Q: What does DFT (PBEsol) give for AuCaGaLa (space group P-43m)?
A: The heat of formation is -0.60 eV per atom.

Task: estimate the r2SCAN+D3(BJ) result for H7N3O3Sn (space group P2_1/c).
Answer: heat of formation -0.19 eV per atom

Q: What does PET-OMat-S (machine-learned potential) give for Ag2CoSc3 (space group P4/mmm) (+1.5% isotropic strain within the (001) plane)?
A: The cell volume per atom is 18.8 Å3/atom.

Task: estimate the vdW-DF2 result for CdY2Cu2 (space group P4/mbm).
Answer: electronic DOS in a window of about ±0.2 eV centered on the Fermi energy 0.918 states/eV per atom

Q: What does BEEF-vdW give for B4CCl6O (space group R3m) (P = 1 GPa) (remark: doubtful)?
A: The mh* (harmonic average over directions) is 6.693 m0.

Q: What does PET-OMat-S (machine-learned potential) give for Ir3Nb2 (space group I4/mmm) (remark: without LO-TO splitting)?
A: The highest phonon wavenumber at q = 0 (without LO–TO splitting) is 246 cm⁻¹.

Task: estimate the HSE06+D3 result for ordered ZrS0.2Se1.8 (space group P3m1) (P = 4.5 GPa).
Answer: computed lowest direct band-gap energy E_dir 1.302 eV

Q: What does PBEsol+DMFT give for Rh2O3(II)-type Fe2O3 (space group Pbcn) (uniaxial [100] strain of +1%, laterally clamped)?
A: The maximum PM-phase persistent d-shell moment is 4.725 μ_B and the instantaneous d-shell moment (maximum over sites) is 4.750 μ_B.

Task: estimate the HSEsol result for WCuNi6 (space group P4/mmm).
Answer: computed band gap Eg 0.00 eV

Q: What does hybrid DFT (HSE06) give for Pd2AgSn (space group P4/mmm)?
A: The electronic DOS in a window of about ±0.2 eV centered on the Fermi energy is 0.406 states/eV per atom and the mean Fermi speed is 7.371 10⁵ m/s.

Task: estimate the r2SCAN+D3(BJ) result for C5H8N4O4 (space group Cc).
Answer: distance from nitrogen to the closest atom in its first coordination shell 1.009 Å and longest N–neighbour distance in the first coordination sphere 1.046 Å

Task: estimate the DFT (PBEsol) result for CdNi2 (space group Pnma).
Answer: electronic DOS in a window of about ±0.4 eV centered on the Fermi energy 1.308 states/eV per atom, degree of spin polarisation around EF -11.58 %, Voigt–Reuss–Hill shear modulus 56.93 GPa, Hill-averaged Young's modulus 152.5 GPa, max. Γ phonon freq. (computed cell) 248.4 cm⁻¹ and largest local spin magnetic moment μ_spin 0.102 μ_B